Calculated properties

tetragonal Zn₂Hg₃Mg₃O₈ [P4mm, tetragonal] | HSE06 | volume 11.8 Å³/atom
cubic GaSr₃O [Pm3̄m, cubic] | LDA | B0 49 GPa
ScAg3As2O8 [C2/m], at 2 GPa | PBEsol (remark: doubtful: two programs disagree under PBEsol) | computed band gap Eg 0.75 eV
tetragonal InSrBa₂O [P4/mmm, tetragonal] | HSE06 | computed band gap Eg 0.00 eV